Calculated properties

Ag₃Rh₃Co₆Al₄ in No. 8
functional: vdW-DF2
average DOS within approximately ±0.4 eV of the Fermi level: 0.875 states/eV per atom
spin polarisation near the Fermi level: -56.11 %
largest atomic spin magnetic moment: 1.669 μ_B